Simulation summary

r2SCAN meta-GGA run on ThTl3 (Pm-3m) finished: electrons per atom (filled shells, Tl 6p) = 1.7, band centre from the Fermi level (filled shells, Tl 6p) = -2.69 eV
r2SCAN meta-GGA run on Ni6AuZnN2 (Fm-3m) finished: site moments (Ni) = 0.07 μB
HSE06 hybrid DFT run on YIn2PuSe4 (P2/m) finished: calculated band gap = 1.43 eV
r2SCAN+rVV10 run on Li4Ra3As4 (Immm) finished: volume = 25.7 Å³/atom
r2SCAN meta-GGA run on La2NiIr4Sn3 (P-4m2) finished: electrons per atom (filled shells, La 5d) = 2.1, band centre from the Fermi level (filled shells, La 5d) = -2.62 eV, electrons per atom (filled shells, La 4f) = 0.2, band centre from the Fermi level (filled shells, La 4f) = -1.84 eV, electrons per atom (filled shells, Ni 3d) = 8.8, band centre from the Fermi level (filled shells, Ni 3d) = -1.63 eV
r2SCAN meta-GGA run on MgZrZnAl (Pmmm) (remark: metallic, and in good metals electrons carry most of the heat) finished: bulk over shear modulus = 1.39, longitudinal sound speed = 6.04 km/s, transverse sound speed = 3.66 km/s, mean sound speed = 4.05 km/s, Debye temperature = 460 K, minimum lattice thermal conductivity = 1.1 W/(m K)
r2SCAN meta-GGA run on ZnCr2O7 (P2_1) finished: formation energy = -1.69 eV/atom
r2SCAN meta-GGA run on SrP3 (C2/m) finished: bulk over shear modulus = 1.73, longitudinal sound speed = 5.21 km/s, transverse sound speed = 2.98 km/s, mean sound speed = 3.31 km/s, Debye temperature = 349 K, minimum lattice thermal conductivity = 0.78 W/(m K)